Calculated properties

| Compound | Space group | Method | Density of states at the Fermi energy including spin-orbit interaction [per eV per atom] |
|---|---|---|---|
| Ga₂IrNi₃ | P2/m | r2SCAN | 0.69 |